Calculated properties

When the gas-phase dissociation AsH2(NMe2)⁻ → AsH(NMe2) + H⁻ is calculated with ωB97M-V//ωB97X-D3(BJ) (remark: not checked against measurements; the ion is at best metastable), the dissociation energy at 0 K is 1.32 eV.